{"formula": "CdO", "sg": "Pm-3m", "xc": "revTPSS", "ΔEf [eV atom⁻¹]": -0.73, "experiment": "CdO (fcc, Fm-3m): formation enthalpy -258.2 kJ/mol (298 K)"}
{"formula": "SrSnZnSb2", "sg": "Cmc21", "xc": "optB88-vdW", "remark": "doubtful: it includes the strain energy of another functional's geometry", "ΔEf [eV atom⁻¹]": -0.42}